First-principles data

When an In atom (bonded to 6 O at 2.08 to 2.63 Å) in amorphous InGaZnO4 of low density (5.24 g/cm³) (defect-free, quenched sample 1) is calculated with r2SCAN with semicore states (remark: such values missed their lab check, which had only other elements; a learned potential made the glass; the sign means little, as η is near 1), the C_Q(¹¹⁵In) is 220 MHz.